First-principles data

CaRu2Ge2B in P4/mmm by r2SCAN meta-GGA → bulk modulus 146 GPa
TlCdF3 in R3c by r2SCAN meta-GGA → electron density of states mass 1.4 m_e, effective density of conduction states at 300 K 4e+19 per cm³, distance to the next conduction band 1.13 eV, hole mass 2.9 m_e, hole density of states mass 8.4 m_e, effective density of valence states at 300 K 6.1e+20 per cm³
Na2CuRhF8 in C2/m by r²SCAN+U → energy above hull 24 meV/atom, density 3.82 g/cm³
InAtBr2 in C2/m by r²SCAN+rVV10 → electron mass within layers 0.37 m_e, electron density of states mass 0.33 m_e, effective density of conduction states at 300 K 4.7e+18 per cm³, distance to the next conduction band 0.40 eV, hole mass 0.83 m_e, hole mass within layers 1.1 m_e